Computed values

Task: estimate the HSE result for monoclinic Be₂Sn₂PAs₃ (space group C2, no. 5) ((001)-plane biaxial strain: +1.5%).
Answer: cell volume per atom 21.9 Å^3/atom